Simulation summary

Al1 In1 O8 W2 in Cm by HSE06+BSE -> lowest direct exciton binding energy 1.077 eV
Ca1 Cl6 Cs1 Sb1 in P312 by HSE06+BSE -> lowest direct exciton binding energy 1.218 eV, energy of the first bright exciton 3.242 eV, energy at which optical absorption first reaches 10 per micrometre 3.099 eV, reflectivity at 589 nm 10.71 %, 589 nm refractive index 1.973
Bi1 Cs1 Ge1 I6 in P312 by HSE06+BSE -> lowest direct exciton binding energy 0.784 eV, energy of the first bright exciton 2.519 eV
O8 S1 Se1 Te2 in Cm by G0W0+BSE -> lowest direct exciton binding energy 0.498 eV, energy of the first bright exciton 4.369 eV, refractive index at λ = 589 nm from the Bethe–Salpeter equation 2.217